DFT results

| Formula | Method | Remark | Site-to-site jump frequency per path along the second-easiest direction at 25 °C [s⁻¹] | Site-to-site jump frequency per path along the second-easiest direction at 100 °C [s⁻¹] | Site-to-site jump frequency per path along the second-easiest direction at 250 °C [s⁻¹] | Site-to-site jump frequency per path along the second-easiest direction at 400 °C [s⁻¹] |
|---|---|---|---|---|---|---|
| Nb_1 on Rh(110) | transition-state theory on RPBE with PBEsol's prefactor | the same calculation in r2SCAN+rVV10 missed its lab check on barriers; the adatom is metastable, as it's lower once it enters or rearranges the surface | 3e-16 | 1.1e-10 | 0.00023 | 0.74 |
| Zn_1 on Mo(100) | transition-state theory on r2SCAN+rVV10 with PBEsol's prefactor | this method missed its lab check on barriers; the slab's magnetism may be an artefact | 0.0045 | 4.9 | 14000 | 1.2e+06 |